triclinic Zr2Ni2P3 (No. 2) was studied in EV93, where its electronic density of states near the Fermi level (within about 0.4 eV) equals 0.457 states/eV per atom.
tetragonal FePd5Au2 (No. 139) was studied in HSE06, where its electronic density of states near the Fermi level (within about 0.4 eV) equals 0.485 states/eV per atom and its maximum atom-resolved spin moment equals 3.922 μB.
Within HISS, a neutral Rh vacancy (4-fold site) in Y2Rh3GaGe4 (P-4m2) (30-atom cell) is found to have an electronic density of states near the Fermi level (within about 0.4 eV) of 0.332 states/eV per atom.
Within TASK, a neutral Pd-on-Ge antisite in La2Pd5Ge2 (P4/mmm) (36-atom cell) is found to have an electronic density of states near the Fermi level (within about 0.4 eV) of 0.370 states/eV per atom.
The neutral V_Pd defect in tetragonal Pd2Au (No. 139) (27-atom supercell) was studied in PBEsol, where its electronic density of states near the Fermi level (within about 0.4 eV) equals 1.208 states/eV per atom.
Within PBEsol, the C_N defect (next to 3 Cr and 3 Nb) in trigonal Cr2NbMoN4 (No. 156) (1 in every 16 substituted) is found to have an electronic density of states near the Fermi level (within about 0.4 eV) of 0.500 states/eV per atom.
Within HSE06, the As_Ge defect in hexagonal LaFe3Ge2 (No. 194) (1 in every 12 substituted) is found to have an electronic density of states near the Fermi level (within about 0.4 eV) of 0.388 states/eV per atom, a spin polarization near the Fermi level of -14.35 %, a net magnetic moment of the simulation cell (spin only) of 44.64 μB and a maximum atom-resolved spin moment of 2.983 μB.
A neutral Y-on-Sc antisite in Mg14YSc (P4/mmm) (64-atom cell) was studied in PBEsol, where its electronic density of states near the Fermi level (within about 0.4 eV) equals 0.507 states/eV per atom.